| formula | system | method | remark | result |
|---|---|---|---|---|
| 4H-carborundum | defect pair of a vanadium substitutional on Si and a S substitutional on C, 4H polytype, charge 0, spin 3/2, on the quasi-cubic site of C and the quasi-cubic site of Si, about Cs symmetry, nucleus: Si with 4 C at 1.81 to 1.91 Å, 3.2 Å from the atom with the most spin, mean of 2 alike | PBEsol on HSE06 geometries | - | net spin on the atom (in its Voronoi cell) 0.029 electrons |
| amorphous In-Ga oxide (In:Ga = 1:2) | In atom (neighbours O at 2.06, 2.18, 2.20, 2.20 and 2.31 Å; nearest metal Ga at 2.99 Å; 3.96 Å from the defect) at an O vacancy (charge +2; the missing O was bonded to 3 In and 1 Ga; nearest metals In at 2.3 Å, In at 2.3 Å, Ga at 2.5 Å, In at 2.9 Å and Ga at 3.6 Å) | HSE06 on r2SCAN geometries | such values missed their lab check, which had only other elements; a learned potential made the glass; includes a lasting rearrangement of the glass | quadrupole coupling C_Q of ¹¹⁵In -275 MHz; field-gradient asymmetry η 0.38 |
| Ge(100)-(2×1):H with one H per dimer atom | etch step (*Ge)2(*GeH)GeH + N2O(g) → (*Ge)2GeH-O-*GeH + N2(g) (N2O inserting O into the Ge-Ge dimer bond), lateral cell size: 1.28 nm² | transition-state theory on RPBE//r2SCAN+rVV10 | r2SCAN+rVV10 missed its lab check on barriers; a lower path may exist | log10 of the rate of crossing the barrier in s⁻¹ (from the gas at 1 Torr, per free site, 25 °C) -28.2; log10 of the rate of crossing the barrier in s⁻¹ (from the gas at 1 Torr, per free site, 250 °C) -14.8; log10 of the rate of crossing the barrier in s⁻¹ (from the gas at 1 Torr, per free site, 600 °C) -7.6 |
| bare GaN(10-10) | band of the antisymmetric N-C stretch of CH3 bonded to N (one mode per cell) at the reacting site after the step SiMe3(NMe2) → SiMe3* + NMe2*, slab model with a cell area of 1.0 nm² | r2SCAN+rVV10 | the product may have lower forms | harmonic wavenumber 1179 cm-1; harmonic wavenumber with D in place of H 1175 cm-1 |